| crystal | space group | case | method | result |
|---|---|---|---|---|
| IrCu2Zn6 | P-3m1 | 193Ir Mössbauer spectrum | r2SCAN | Ir isomer shift δ (vs. Ir metal) -0.67 mm/s |
| orthorhombic Al₂MnTi | Cmcm | - | r²SCAN + SOC | MAE per unit volume 0.22 MJ/m³; magnetocrystalline anisotropy (MCA) 0.085 meV per magnetic atom; anisotropy field 1.1 T; hardness parameter κ 1.07; theoretical maximum energy product 47 kJ/m³; spin magnetization 0.49 T |
| tetragonal Pd₃V | I4/mmm | - | r2SCAN | plasma energy ħω_p 3.25 eV; vF,rms 2.40 ×10⁵ m/s; ρ0λ product 13.1 ×10⁻¹⁶ Ω m²; ħω_p,min 2.37 eV; maximum plasma frequency 3.61 eV; ρ0λ along the best axis 10.8 ×10⁻¹⁶ Ω m² |
| CaLaNi4Sn2 | P-6m2 | - | r2SCAN | bulk modulus B 74 GPa |
| FrEuCl3 | I4/mcm | - | r²SCAN+rVV10 shifted to the HSE06 gap | ordinary-ray index of refraction at a wavelength of 589 nm 1.71; nc(589 nm) 1.72 |
| monoclinic KMnGa₂(PO₄)₃·2H₂O | C2/c | - | r²SCAN+U | nearest-neighbour H–O distance 0.98 Å; nearest-neighbour P–O distance 1.51 Å; nearest-neighbour Ga–O distance 1.84 Å; nearest-neighbour Mn–O distance 2.07 Å; nearest-neighbour K–O distance 2.90 Å |
| Y4Pt3Ag | R-3m | - | r2SCAN | imaginary part of the interband dielectric function at 0.5 eV 58; imaginary part of the interband dielectric function at 0.75 eV 26; imaginary part of the interband dielectric function at 1 eV 14; imaginary part of the interband dielectric function at 1.25 eV 9.8; imaginary part of the interband dielectric function at 1.5 eV 8.3; imaginary part of the interband dielectric function at 2 eV 7.0 |
| rhombohedral Pt₃Ca₂Ge | R3̄m | - | r2SCAN | average QTAIM charge of Ca 1.39 e; average QTAIM charge of Pt -0.97 e; average QTAIM charge of Ge 0.14 e |